## sapphire (Al2O3), complex formed by a substitutional Mg impurity at the Al site and a substitutional Zn impurity at the Al site, most stable geometry for each charge state
DD-r²SCAN results
remark: not checked against measurements
relaxation volume (charge -1, Fermi level at the valence band top): 9.7 Å³
relaxation volume (charge -1, Fermi level at the conduction band bottom): 1.6 Å³

## HfO2 (space group Pca21), complex formed by a substitutional N impurity at the O site and a substitutional Y impurity at the Hf site, most stable geometry for each charge state
r2SCAN results
remark: not checked against measurements
relaxation volume (charge +1, Fermi level at the valence band top): 11.8 Å³
relaxation volume (charge +1, Fermi level at the conduction band bottom): 13.6 Å³

## 4H-SiC (space group P63mc), Be on Si's site next to interstitial F, in its lowest form at each charge
HSE06 results
remark: not checked against measurements
relaxation volume (charge 0): 8.8 Å³
slope of the formation energy with tensile biaxial strain in the (001) plane (charge 0): -119 meV/%
slope of the formation energy with tensile strain under uniaxial stress along [100] (charge 0, minimum over orientations): -64 meV/%
slope of the formation energy with tensile strain under uniaxial stress along [100] (charge 0, maximum over orientations): -12 meV/%